Simulation summary

compound, space group, case, theory, result
(010)-oriented ordered In0.25Ga0.5Al0.25P surface, Cm, 5.9 Å film, PBE, γ_surf 0.76 J/m²
Nb3TiO8, Cmmm, "(010) surface, 6.9 Å film", PBE, DOS near E_F (about ±0.2 eV) 0.707 states/eV per atom
(010)-oriented Ca2WN2 surface, C2/m, 7.8 Å film, RPBE, vacuum work function 2.31 eV
(010)-oriented ordered AlAs0.5Sb0.5 surface, Cm, 13.2 Å film, LDA, DOS near E_F (about ±0.2 eV) 0.427 states/eV per atom
Hf4C3N, Pm-3m, -, WC, excess enthalpy over a mechanical mixture of Fm-3m HfN and Fm-3m HfC -51.67 meV atom⁻¹
(010)-oriented Ni2AuAg surface, C2/m, 4.2 Å film, PBE, mean nearest-neighbor separation 2.527 Å; distance between the top and bottom atomic planes of the slab 2.912 Å; shortest nearest-neighbor distance 2.279 Å
ordered Sn0.5625Si0.4375, Cm, -, PBEsol, formation enthalpy 0.14 eV per atom
WMo, Cmmm, "(010) surface, 11.1 Å film", RPBE, DOS near E_F (about ±0.2 eV) 0.729 states/eV per atom